At the scalar-relativistic CCSD(T) level, the isolated neutral B–Xe diatomic system (b = 0 trajectory on the lowest electronic state found, as a function of relative translational energy) (remark: not checked against measurements) shows a r_min at 1 eV of 2.195 Å, a r_min at 3 eV of 1.841 Å, a r_min at 10 eV of 1.500 Å, a r_min at 30 eV of 1.215 Å, a r_min at 100 eV of 0.898 Å and a r_min at 1000 eV of 0.4145 Å. At the scalar-relativistic CCSD(T) level, an isolated pair of neutral K and Ta atoms (lowest electronic state found, head-on collision, by centre-of-mass energy) (remark: not checked against measurements; lacks spin-orbit coupling, which matters here) shows a r_min at 10 eV of 1.680 Å, a r_min at 30 eV of 1.394 Å and a r_min at 100 eV of 1.088 Å. At the scalar-relativistic LDA level, the isolated neutral S–Re diatomic system (b = 0 trajectory on the lowest electronic state found, as a function of relative translational energy) (remark: not checked against measurements; lacks spin-orbit coupling, which matters here) shows a r_min at 1 eV of 1.596 Å, a r_min at 3 eV of 1.551 Å, a r_min at 10 eV of 1.443 Å, a r_min at 30 eV of 1.278 Å and a r_min at 100 eV of 1.039 Å. At the scalar-relativistic ωB97M-V level, the isolated neutral Co–Sr diatomic system (b = 0 trajectory on the lowest electronic state found, as a function of relative translational energy) (remark: not checked against measurements) shows a r_min at 1 eV of 2.095 Å, a r_min at 3 eV of 1.765 Å, a r_min at 10 eV of 1.475 Å, a r_min at 30 eV of 1.252 Å, a r_min at 100 eV of 1.006 Å and a r_min at 300 eV of 0.800 Å. According to scalar-relativistic MP2, the isolated neutral Ga–Bi diatomic system (b = 0 trajectory on the lowest electronic state found, as a function of relative translational energy) (remark: not checked against measurements; lacks spin-orbit coupling, which matters here) has a r_min at 1 eV of 1.984 Å, a r_min at 3 eV of 1.863 Å, a r_min at 10 eV of 1.658 Å, a r_min at 30 eV of 1.427 Å and a r_min at 100 eV of 1.162 Å. At the scalar-relativistic r2SCAN level, an isolated pair of neutral Fe and Cd atoms (lowest electronic state found, head-on collision, by centre-of-mass energy) (remark: not checked against measurements) shows a r_min at 1000 eV of 0.608 Å and a r_min at 3000 eV of 0.4332 Å. At the scalar-relativistic PBE0 level, the isolated neutral Nb–Xe diatomic system (b = 0 trajectory on the lowest electronic state found, as a function of relative translational energy) (remark: not checked against measurements) shows a r_min at 1000 eV of 0.710 Å and a r_min at 3000 eV of 0.508 Å. According to scalar-relativistic PBE0, the isolated neutral Ar–Ca diatomic system (b = 0 trajectory on the lowest electronic state found, as a function of relative translational energy) (remark: not checked against measurements) has a r_min at 1000 eV of 0.4671 Å and a r_min at 3000 eV of 0.303 Å. At the scalar-relativistic MP2 level, the isolated neutral C–Zr diatomic system (b = 0 trajectory on the lowest electronic state found, as a function of relative translational energy) (remark: not checked against measurements; less sure, as one determinant describes the pair poorly) shows a r_min at 100 eV of 0.813 Å. At the scalar-relativistic ωB97M-V level, the isolated neutral Ru–Lu diatomic system (b = 0 trajectory on the lowest electronic state found, as a function of relative translational energy) (remark: not checked against measurements) shows a r_min at 1000 eV of 0.705 Å and a r_min at 3000 eV of 0.522 Å. At the scalar-relativistic ωB97M-V level, an isolated pair of neutral N and Si atoms (lowest electronic state found, head-on collision, by centre-of-mass energy) (remark: not checked against measurements) shows a r_min at 1 eV of 1.219 Å, a r_min at 3 eV of 1.179 Å, a r_min at 10 eV of 1.085 Å, a r_min at 30 eV of 0.938 Å, a r_min at 100 eV of 0.699 Å and a r_min at 300 eV of 0.4825 Å. According to scalar-relativistic ωB97M-V, the isolated neutral Br–Xe diatomic system (b = 0 trajectory on the lowest electronic state found, as a function of relative translational energy) (remark: not checked against measurements) has a r_min at 1 eV of 2.489 Å, a r_min at 3 eV of 2.226 Å, a r_min at 10 eV of 1.897 Å, a r_min at 30 eV of 1.576 Å, a r_min at 100 eV of 1.238 Å and a r_min at 300 eV of 0.947 Å. According to scalar-relativistic MP2, the isolated neutral Ti–Pt diatomic system (b = 0 trajectory on the lowest electronic state found, as a function of relative translational energy) (remark: not checked against measurements; lacks spin-orbit coupling, which matters here; far from CCSD(T), as second order isn't enough) has a r_min at 1 eV of 1.580 Å, a r_min at 3 eV of 1.540 Å and a r_min at 10 eV of 1.440 Å. At the scalar-relativistic ωB97M-V level, the isolated neutral F–Cd diatomic system (b = 0 trajectory on the lowest electronic state found, as a function of relative translational energy) (remark: not checked against measurements) shows a r_min at 1 eV of 1.553 Å, a r_min at 3 eV of 1.486 Å, a r_min at 10 eV of 1.347 Å, a r_min at 30 eV of 1.163 Å, a r_min at 100 eV of 0.913 Å and a r_min at 300 eV of 0.687 Å. According to scalar-relativistic r2SCAN, an isolated pair of neutral Ca and Ba atoms (lowest electronic state found, head-on collision, by centre-of-mass energy) (remark: not checked against measurements; the basis may hold a barely bound electron too tightly) has a r_min at 1000 eV of 0.610 Å. According to scalar-relativistic CCSD(T), the isolated neutral P–La diatomic system (b = 0 trajectory on the lowest electronic state found, as a function of relative translational energy) (remark: not checked against measurements) has a r_min at 1 eV of 1.862 Å, a r_min at 30 eV of 1.412 Å, a r_min at 100 eV of 1.122 Å, a r_min at 300 eV of 0.829 Å and a r_min at 1000 eV of 0.575 Å. According to scalar-relativistic MP2, an isolated pair of neutral Al and Sn atoms (lowest electronic state found, head-on collision, by centre-of-mass energy) (remark: not checked against measurements) has a r_min at 1 eV of 1.944 Å, a r_min at 3 eV of 1.815 Å, a r_min at 10 eV of 1.589 Å, a r_min at 30 eV of 1.309 Å, a r_min at 100 eV of 1.017 Å and a r_min at 300 eV of 0.783 Å. According to scalar-relativistic r2SCAN, the isolated neutral F–Co diatomic system (b = 0 trajectory on the lowest electronic state found, as a function of relative translational energy) (remark: not checked against measurements; r2SCAN's free Co atom has a configuration that isn't the lowest in CCSD(T)) has a r_min at 1 eV of 1.291 Å, a r_min at 3 eV of 1.245 Å, a r_min at 10 eV of 1.138 Å, a r_min at 30 eV of 0.983 Å and a r_min at 100 eV of 0.763 Å. According to scalar-relativistic ωB97M-V, the isolated neutral Ir–Pt diatomic system (b = 0 trajectory on the lowest electronic state found, as a function of relative translational energy) (remark: not checked against measurements; lacks spin-orbit coupling, which matters here) has a r_min at 1 eV of 1.873 Å, a r_min at 3 eV of 1.807 Å, a r_min at 10 eV of 1.665 Å, a r_min at 30 eV of 1.479 Å, a r_min at 100 eV of 1.236 Å and a r_min at 300 eV of 1.012 Å. According to scalar-relativistic ωB97M-V, the isolated neutral Fe–Pt diatomic system (b = 0 trajectory on the lowest electronic state found, as a function of relative translational energy) (remark: not checked against measurements) has a r_min at 300 eV of 0.860 Å, a r_min at 1000 eV of 0.648 Å and a r_min at 3000 eV of 0.4715 Å. According to scalar-relativistic MP2, an isolated pair of neutral He and In atoms (lowest electronic state found, head-on collision, by centre-of-mass energy) (remark: not checked against measurements) has a r_min at 1 eV of 1.874 Å, a r_min at 3 eV of 1.531 Å, a r_min at 10 eV of 1.201 Å, a r_min at 30 eV of 0.935 Å, a r_min at 100 eV of 0.660 Å and a r_min at 300 eV of 0.452 Å. According to scalar-relativistic r2SCAN, the isolated neutral Te–Ta diatomic system (b = 0 trajectory on the lowest electronic state found, as a function of relative translational energy) (remark: not checked against measurements; lacks spin-orbit coupling, which matters here) has a r_min at 1 eV of 1.957 Å, a r_min at 3 eV of 1.895 Å, a r_min at 10 eV of 1.753 Å, a r_min at 30 eV of 1.543 Å and a r_min at 100 eV of 1.257 Å. According to scalar-relativistic PBE0, the isolated neutral N–Hf diatomic system (b = 0 trajectory on the lowest electronic state found, as a function of relative translational energy) (remark: not checked against measurements) has a r_min at 300 eV of 0.655 Å, a r_min at 1000 eV of 0.4553 Å and a r_min at 3000 eV of 0.3066 Å. According to scalar-relativistic r2SCAN, the isolated neutral Ne–Tc diatomic system (b = 0 trajectory on the lowest electronic state found, as a function of relative translational energy) (remark: not checked against measurements; r2SCAN's free Tc atom has a configuration that isn't the lowest in CCSD(T)) has a r_min at 1 eV of 2.048 Å, a r_min at 3 eV of 1.768 Å, a r_min at 10 eV of 1.459 Å, a r_min at 30 eV of 1.200 Å and a r_min at 100 eV of 0.910 Å. According to scalar-relativistic Hartree-Fock, the isolated neutral Ne–Bi diatomic system (b = 0 trajectory on the lowest electronic state found, as a function of relative translational energy) (remark: not checked against measurements) has a r_min at 300 eV of 0.778 Å, a r_min at 1000 eV of 0.544 Å and a r_min at 3000 eV of 0.3712 Å. At the scalar-relativistic LDA level, the isolated neutral Cd–Hf diatomic system (b = 0 trajectory on the lowest electronic state found, as a function of relative translational energy) (remark: not checked against measurements; lacks spin-orbit coupling, which matters here) shows a r_min at 1 eV of 2.201 Å, a r_min at 3 eV of 2.033 Å, a r_min at 10 eV of 1.771 Å, a r_min at 30 eV of 1.496 Å and a r_min at 100 eV of 1.206 Å. According to scalar-relativistic PBE0, an isolated pair of neutral Fe and I atoms (lowest electronic state found, head-on collision, by centre-of-mass energy) (remark: not checked against measurements) has a r_min at 1 eV of 1.866 Å, a r_min at 3 eV of 1.779 Å, a r_min at 10 eV of 1.605 Å, a r_min at 30 eV of 1.384 Å, a r_min at 100 eV of 1.108 Å and a r_min at 300 eV of 0.866 Å. At the scalar-relativistic ωB97M-V level, the isolated neutral V–Se diatomic system (b = 0 trajectory on the lowest electronic state found, as a function of relative translational energy) (remark: not checked against measurements) shows a r_min at 1 eV of 1.703 Å, a r_min at 3 eV of 1.639 Å, a r_min at 10 eV of 1.491 Å, a r_min at 30 eV of 1.290 Å, a r_min at 100 eV of 1.024 Å and a r_min at 300 eV of 0.784 Å. At the scalar-relativistic r2SCAN level, an isolated pair of neutral Si and K atoms (lowest electronic state found, head-on collision, by centre-of-mass energy) (remark: not checked against measurements) shows a r_min at 1000 eV of 0.4305 Å and a r_min at 3000 eV of 0.2675 Å. According to scalar-relativistic PBE0, an isolated pair of neutral Sc and Y atoms (lowest electronic state found, head-on collision, by centre-of-mass energy) (remark: not checked against measurements) has a r_min at 1000 eV of 0.565 Å and a r_min at 3000 eV of 0.3878 Å. According to scalar-relativistic PBE0, the isolated neutral Co–Zn diatomic system (b = 0 trajectory on the lowest electronic state found, as a function of relative translational energy) (remark: not checked against measurements) has a r_min at 1 eV of 1.902 Å, a r_min at 3 eV of 1.729 Å, a r_min at 10 eV of 1.485 Å, a r_min at 30 eV of 1.238 Å, a r_min at 100 eV of 0.976 Å and a r_min at 300 eV of 0.753 Å. According to scalar-relativistic ωB97M-V, a pair of neutral La atoms in vacuum (b = 0 trajectory on the lowest electronic state found, as a function of relative translational energy) (remark: not checked against measurements) has a r_min at 1 eV of 2.136 Å, a r_min at 3 eV of 2.054 Å, a r_min at 10 eV of 1.878 Å, a r_min at 30 eV of 1.640 Å, a r_min at 100 eV of 1.332 Å and a r_min at 300 eV of 1.024 Å.